Calculations on the [11̄2]-oriented step edge on the (110) face of cubic metallic rhodium in Fm3̄m (non-reconstructed (5 3 1̄) vicinal slab, 1 ML step height, 4.4 Å terrace width) with RPBE on rescaled PBEsol geometries (remark: rough, as it depends on the slab's thickness; such dipoles came out smaller than the few measured ones) yield a dipole moment per step-edge period μ_step (positive for a work function decrease) of -0.025 D. Calculations on a potassium substitutional on germanium in alpha-quartz germanium oxide in P3₁21 with DFT-HSE06 (remark: this charge state isn't settled) yield a minimum K–O interatomic distance in charge state +2 of 2.59 Å, a displacement of K from the lattice site in charge state +2 of 1.72 Å, a minimum K–O interatomic distance in charge state 0 of 2.48 Å, a displacement of K from the lattice site in charge state 0 of 1.41 Å, a minimum K–O interatomic distance in charge state -1 of 2.53 Å and a displacement of K from the lattice site in charge state -1 of 1.40 Å.